Computed values

PET-OMAD-S+D3(BJ) (machine-learned potential) gives Be2 K1 Li1 Sb2 (P-3m1) a formation enthalpy of -0.3 eV atom⁻¹.